Computed values

Task: estimate the WC result for LaPtAsO [P4/nmm].
Answer: calculated band gap 0.00 eV